At the HSE06 hybrid DFT level, ordered Mg0.25Cd0.5Zn0.25O [P2/m] shows a calculated widest gap near the Fermi level of 1.936 eV and a calculated gap between filled and empty levels of 1.936 eV.
According to r2SCAN meta-GGA, TiHf2S4Se2 [P-3m1] has a calculated widest gap near the Fermi level of 0.236 eV and a calculated gap between filled and empty levels of 0.236 eV.